1. tungsten nickel boride W3NiB3 in Cmcm, (113) facet, no spin: DFT-r2SCAN surface energy γ 2.99 J/m2
2. Zr-Pt-In compound Zr5Pt2In4 in Pnma, (110) facet: DFT-r2SCAN work function φ 3.96 eV
3. tin arsenide SnAs in P6_3/mmc: r²SCAN+rVV10 mass per unit volume 5.49 g/cc, E_coh 3.32 eV/atom, total density of states (TDOS) at E_F 0.046 per eV per atom
4. Co-Pd-Pt compound CoPdPt in P3m1, (0001) facet, slab: large: DFT-r2SCAN r²SCAN ΔE_ads(O) 1.96 eV
5. Al14As3P11 in P3: r²SCAN+rVV10 mass per unit volume 2.67 g/cc, decomposition energy (negative if stable) 8 meV/atom, E_coh 4.29 eV/atom
6. Ti2ON in P6_3/mmc, (0001) facet: the study of adsorption in HSE06+D4 (starting from r²SCAN's structures) ΔE_H* (HSE06+D4) -1.42 eV
7. yttrium oxide Y3O4 in Cmcm: DFT-r2SCAN formation energy per atom -3.55 eV/atom
8. sodium aluminum carbide NaAlC in P4/nmm: HSEsol calculated E_g 2.86 eV
9. Co-Pt compound Co2Pt7 in P-31m: DFT-r2SCAN maximum atomic magnetic moment μ_max 2.26 Bohr magnetons, net magnetization 0.56 T, absolute DOS spin polarization at E_F 14 %, E(lowest non-FM order) − E(FM) 15 meV per magnetic atom
10. calcium tin telluride Ca3SnTe4 in Pm-3m: DFT-HSE06 calculated E_g 0.69 eV
11. scandium tantalum carbide ScTa2C3 in C2/m: DFT-r2SCAN mass per unit volume 10.74 g/cc, decomposition energy (negative if stable) -15 meV/atom, E_coh 7.97 eV/atom, total density of states (TDOS) at E_F 0.23 per eV per atom
12. ThAgPO in P4/nmm: DFT-r2SCAN calculated minimum direct energy gap 0.48 eV
13. PbZn2GeO6 in R3, Li incorporated on the Zn sublattice (Li_Zn): derived from HSE06, and from the study of a defect (r²SCAN, against HSE06's band edges) impurity acceptor level depth, measured from the closest band edge 1.01 eV
14. magnesium molybdenum oxide Mg5Mo6O15 in I-4m2: DFT-r2SCAN (remark: the magnetic order is undecided) net spin moment 0.07 μB per atom
15. Ag2CdGeSe4 in I-4, (110) surface: the study of adsorption in HSE06 (starting from r²SCAN+rVV10's structures) HSE06 ΔE_ads(O) 2.21 eV, HSE06 ΔE_ads(S) 0.67 eV, oxygen adsorption energy minus sulfur adsorption energy with the HSE06 hybrid functional 1.54 eV
16. Co-Ni compound CoNi2 in P-3m1, (0001) facet, slab: large: RPBE H2O adsorption energy using the revised PBE functional of Hammer, Hansen and Nørskov -0.06 eV, NH3 adsorption energy using the revised PBE functional of Hammer, Hansen and Nørskov -0.32 eV, ΔE_H2O* − ΔE_NH3* calculated with RPBE 0.26 eV